Calculated properties

Formula; System; Functional; Remark; Quadrupole interaction constant C_Q of the ⁷¹Ga nucleus [MHz]
amorphous In-Ga-Zn oxide (In:Ga:Zn = 5:1:6); Ga atom (bonded to 4 O at 1.81 to 1.89 Å), defect-free, quenched sample 7; LAK on r²SCAN geometries; "such values missed their lab check; a learned potential made the glass"; -16.6